crystal; space group; system; measured; method; remark; result
Li4OI2; -; neutral vacant I site in a sheet, 28-site supercell; -; DFT (LDA); doubtful; vacuum work function 3.01 eV
WMoS2Se2; Cm, No. 8; 2D slab, 2-layer; -; PET-OMAD-S+D3(BJ) (machine-learned potential); -; energy of cleavage 0.92 J/m²
PbSe; I4/mmm; Au substituting for Pb, under +1% of biaxial strain in the (001) plane, 12.5% Au; -; DFT (PBEsol); -; "lattice parameter a 4.407 Å; c lattice constant 5.897 Å; avg. dopant–NN distance (6 neighbors) 2.993 Å; change in cell volume per atom -2.870 %"
ScInN2; -; slab cut parallel to the (100) plane, roughly 10 Å in thickness, a {110} face of the cubic parent, outermost scandium substituted with yttrium; -; vdW-DF-cx; -; EA 3.32 eV
silicon dioxide; -; slab cut parallel to the (100) plane, approximately 8 Å thick; -; DFT (PBE); -; EA 4.07 eV
PbSi11; P3m1, No. 156; As-on-Si substitution (site 5 of 11), on 1 of 44 sublattice sites; -; PET-OMAD-S (machine-learned potential); -; substitutional energy 0.41 eV
LaOH; P4/nmm, No. 129; N-on-O substitution, on 1 of 8 sublattice sites; -; AM05; doubtful; calculated largest energy gap near the Fermi level 1.933 eV
MgZnO2; P3m1; (11-20) surface, 9.9 Å film; Mg0.5Zn0.5O (alloy): band gap 4.5 eV (film, metastable solid solution); HSE06@PBE; -; calculated energy band gap 3.76 eV
Ge3CSi12; Pm, No. 6; -; -; GFN1-xTB (tight binding); -; "N(E) within ~0.4 eV of E_F 0.100 states/eV per atom; GeSi3–CSi3 mixing energy (R3m endmembers as reference) 9.450 meV atom⁻¹"
beta-Ga2O3; C2/m; (100) surface, 11.9 Å film; -; DFT (PBE); doubtful: it includes the strain energy of another functional's geometry; E_surf 0.50 J/m²
C11b molybdenum disilicide; -; As-on-Si substitution, on 1 of 18 sublattice sites; -; DFT (PBE); -; "lattice parameter a 3.229 Å; c lattice constant 7.893 Å; avg. dopant–NN distance (10 neighbors) 2.662 Å; change in cell volume per atom 0.957 %"
NiCuIn; P3m1, No. 156; (11-20) face, 8.4 Å thick film; -; DFT (PBE); -; N(E) within ~0.2 eV of E_F 0.534 states/eV per atom
Li2Mg4PtNi; R-3m, No. 166; neutral Mg on the Pt site, 32-site supercell; -; DFT (PBE); -; N(E) within ~0.4 eV of E_F 0.409 states/eV per atom
rhombohedral boron nitride; -; -; formation enthalpy -247.6 kJ/mol (r-BN (rhombohedral), 298 K, derived from measured w-BN to r-BN transformation enthalpy, transformation enthalpy calorimetry); rev-vdW-DF2; -; E_form -1.37 eV per atom
Cd3Hg3Se2Te4; P1; -; -; DFT (LDA); -; calculated HOMO-LUMO gap 0.027 eV
LiPd7; Fm-3m; Cu substituting for Li, 1 in 4; -; SevenNet-l3i5 (machine-learned potential); -; substitutional energy 1.00 eV
body-centered cubic tantalum metal; -; (110) face, 9.3 Å thick film; -; r2SCAN+rVV10; -; N(E) within ~0.2 eV of E_F 1.222 states/eV per atom
Mo2SSe3; C2/m; sheet, 2 layers; -; PBE+D3(BJ); -; energy of cleavage 0.59 J/m²
Pb3S2Se; C2/m, No. 12; (100) face, 12.9 Å thick film; -; DFT (PBEsol); -; EA 3.53 eV
Ag2SiTeO6; R3, No. 146; Bi-on-Si substitution, on 1 of 4 sublattice sites; -; PET-OMat-S (machine-learned potential); -; substitutional energy 5.45 eV
Ni2GeSi; -; slab cut parallel to the (100) plane, approximately 9 Å thick, with Ti on the outermost Ge sites; -; DFT (PBE); -; N(E) within ~0.2 eV of E_F 0.510 states/eV per atom
rutile hafnium dioxide; P4_2/mnm, No. 136; (110) face, 10.4 Å thick film; -; r2SCAN+rVV10; -; IP 7.21 eV
HfZr3C3N; R3m, No. 160; -; -; DFT (r2SCAN); -; N(E) within ~0.4 eV of E_F 0.163 states/eV per atom
InGaS3; R32; (10-10) surface, 3.7 Å film; -; DFT (PBEsol); -; E_surf 0.13 J/m²